Calculated properties

According to PBEsol, monoclinic Ru-Co-Ni compound RuCo4Ni2 (space group Cm) has a shortest Ru–neighbor distance in the first coordination shell of 2.483 Å and a distance from Ru to its farthest first-shell neighbor of 2.540 Å.
At the PBEsol level, monoclinic Ru-Fe compound RuFe6 (space group C2/m) shows a shortest Ru–neighbor distance in the first coordination shell of 2.474 Å and a distance from Ru to its farthest first-shell neighbor of 2.884 Å.
According to PBE, monoclinic lithium lanthanum ruthenium oxide LiLa2RuO6 (space group P2_1/c) has a shortest Ru–neighbor distance in the first coordination shell of 1.969 Å and a distance from Ru to its farthest first-shell neighbor of 1.980 Å.
At the r2SCAN level, monoclinic W-Ru compound W3Ru (space group P2/m) shows a shortest Ru–neighbor distance in the first coordination shell of 2.705 Å and a distance from Ru to its farthest first-shell neighbor of 2.746 Å.
According to PBE, monoclinic ruthenium nickel germanide RuNiGe2 (space group P2_1) has a shortest Ru–neighbor distance in the first coordination shell of 2.461 Å and a distance from Ru to its farthest first-shell neighbor of 3.041 Å.
At the r2SCAN level, monoclinic ruthenium cobalt nickel silicide RuCo2NiSi8 (space group Cm) shows a shortest Ru–neighbor distance in the first coordination shell of 2.400 Å and a distance from Ru to its farthest first-shell neighbor of 2.432 Å.
At the PBE level, Ru2CuAl6 (space group C2/m) shows a shortest Ru–neighbor distance in the first coordination shell of 2.604 Å and a distance from Ru to its farthest first-shell neighbor of 3.224 Å.
At the PBE level, monoclinic Ru2GeSi (space group P2_1) shows a shortest Ru–neighbor distance in the first coordination shell of 2.415 Å and a distance from Ru to its farthest first-shell neighbor of 2.983 Å.